DFT results

LiNbO3-type O3SnZn(10-17) surface was studied in DFT-PBEsol (remark: may be polar), where its E_surf equals 1.45 J m⁻².
CdCu2Se2SnTe2(111) surface [C2] was studied in r2SCAN+rVV10 (remark: may be polar), where its E_surf equals 0.50 J m⁻².
Within DFT-r2SCAN, Dy3Fe2Si3(010) surface [Cmcm] is found to have an E_surf of 1.06 J m⁻².
BeHgSe2(110) surface [I-42d] was studied in r2SCAN+rVV10, where its E_surf equals 0.47 J m⁻².
AgSc2Zr(111) surface [P4/mmm] was studied in DFT-r2SCAN, where its E_surf equals 1.38 J m⁻².
Au8Rh(110) surface [I4/mmm] was studied in r2SCAN+rVV10, where its E_surf equals 1.43 J m⁻².
Within DFT-r2SCAN, CrHf5O36Sr24(1-10) surface [P-3] is found to have an E_surf of 0.86 J m⁻².
AsFSrZn(101) surface [P4/nmm] was studied in DFT-r2SCAN, where its E_surf equals 0.69 J m⁻².
Ge4Ni6Y(10-11) surface [P-6m2] (spin-paired calculation) was studied in DFT-r2SCAN, where its E_surf equals 1.55 J m⁻².
Pt3Te8(02-21) surface [R-3] was studied in r2SCAN+rVV10, where its E_surf equals 0.52 J m⁻².
Within r2SCAN+rVV10, the (11-20) surface of Cs4CaI6 [R-3c] is found to have an E_surf of 0.17 J m⁻².
Within r2SCAN+rVV10, the (110) surface of Na3InBi2 [P21/c] is found to have an E_surf of 0.43 J m⁻².